Computed values

(100) face of bare copper, ordered monolayer of the phosphonic acid C4H11O3P (R-PO(OH)2 → RPO3H* + ½ H2, R = butyl), packing density 3.94 molecules/nm², 1 per supercell | rev-vdW-DF2 | gauche defect count of the molecular tails 0 per cell | avg. no. of bonds to substrate 3 per molecule | mean bond length between adsorbate O and surface Cu 2.11 Å
(0001) face of bare ruthenium, ordered monolayer of the phosphonic acid C4H11O3P (R-PO(OH)2 → RPO3H* + ½ H2, R = butyl), packing density 4.54 molecules/nm², 2 per supercell | rev-vdW-DF2 | gauche defect count of the molecular tails 0 per cell | avg. no. of bonds to substrate 3 per molecule | mean bond length between adsorbate O and surface Ru 2.23 Å
bare α-Al2O3(0001), ordered monolayer of the alcohol C4H10O (R-OH → RO* + H*, R = butyl, H* on a surface anion), 3.41 molecules per nm², 2 per cell | rev-vdW-DF2 (remark: protons moved, so the layer isn't quite the equation's product; a surface atom has sunk, which raises the work function, and another form may be as low) | gauche defect count of the molecular tails 0 per cell | avg. no. of bonds to substrate 1 per molecule | mean bond length between adsorbate O and surface Al 1.81 Å
clean TiN(100) surface, ordered monolayer of the sulfonic acid C12H26O3S (R-SO3H → RSO3* + ½ H2, R = dodecyl), packing density 4.48 molecules/nm², 2 per supercell | rev-vdW-DF2 | gauche defect count of the molecular tails 0 per cell | avg. no. of bonds to substrate 2 per molecule | mean bond length between adsorbate O and surface Ti 2.08 Å
(111) face of bare gold, ordered monolayer of the thiol C10H5F17S (R-SH → RS* + ½ H2, R = 1H,1H,2H,2H-perfluorodecyl), packing density 2.75 molecules/nm², 1 per supercell | rev-vdW-DF2 (remark: without the metal adatoms that real thiolates bind; without the herringbone reconstruction) | gauche defect count of the molecular tails 0 per cell | avg. no. of bonds to substrate 2 per molecule | mean bond length between adsorbate S and surface Au 2.47 Å
clean anatase TiO<sub>2</sub>(101) surface, ordered monolayer of the thiol C11H24OS (R-SH → RS* + H*, R = 11-hydroxyundecyl, H* on a surface anion), packing density 3.45 molecules/nm², 2 per supercell | rev-vdW-DF2 (remark: protons moved, so the layer isn't quite the equation's product) | gauche defect count of the molecular tails 0 per cell | avg. no. of bonds to substrate 1 per molecule | mean bond length between adsorbate S and surface Ti 2.60 Å
bare Cu2O(111), ordered monolayer of the carboxylic acid C12H24O3 (R-COOH → RCOO* + H*, R = 11-hydroxyundecyl, H* on a surface anion), 3.23 molecules per nm², 1 per cell | rev-vdW-DF2 (remark: a non-stoichiometric surface may be more stable; protons moved, so the layer isn't quite the equation's product; includes a rearrangement of the surface) | gauche defect count of the molecular tails 0 per cell | avg. no. of bonds to substrate 1 per molecule | adsorbate–substrate bond distance r(O–Cu) 1.86 Å
silanol-terminated (101) alpha-cristobalite SiO<sub>2</sub> with 4.9 Q³ Si-OH sites per nm², ordered monolayer of the silanetriol C11H27NO3Si (O-H* + R-Si(OH)3 → O-Si(OH)2R* + H2O, R = 11-aminoundecyl), packing density 2.45 molecules/nm², 1 per supercell | rev-vdW-DF2 (remark: the silanes aren't cross-linked) | gauche defect count of the molecular tails 0 per cell | avg. no. of bonds to substrate 1 per molecule | adsorbate–substrate bond distance r(Si–O) 1.66 Å
(111) face of bare silver, ordered monolayer of the carboxylic acid C19H38O2 (R-COOH → RCOO* + ½ H2, R = octadecyl), packing density 5.56 molecules/nm², 2 per supercell | rev-vdW-DF2 | gauche defect count of the molecular tails 0 per cell | avg. no. of bonds to substrate 2.5 per molecule | mean bond length between adsorbate O and surface Ag 2.32 Å
bare m-HfO<sub>2</sub>(001) surface, ordered monolayer of the sulfonic acid C18H38O3S (R-SO3H → RSO3* + H*, R = octadecyl, H* on a surface anion), packing density 2.53 molecules/nm², 2 per supercell | rev-vdW-DF2 (remark: includes a rearrangement of the surface) | gauche defect count of the molecular tails 0 per cell | avg. no. of bonds to substrate 2 per molecule | mean bond length between adsorbate O and surface Hf 2.19 Å
(110) face of bare tungsten, ordered monolayer of the sulfonic acid C8H18O3S (R-SO3H → RSO3* + ½ H2, R = octyl), packing density 4.04 molecules/nm², 2 per supercell | rev-vdW-DF2 | gauche defect count of the molecular tails 0 per cell | avg. no. of bonds to substrate 3 per molecule | mean bond length between adsorbate O and surface W 2.25 Å
(111) face of bare platinum, ordered monolayer of the thiol C4H10S (R-SH → RS* + ½ H2, R = butyl), packing density 5 molecules/nm², 1 per supercell | rev-vdW-DF2 | gauche defect count of the molecular tails 0 per cell | avg. no. of bonds to substrate 2 per molecule | mean bond length between adsorbate S and surface Pt 2.32 Å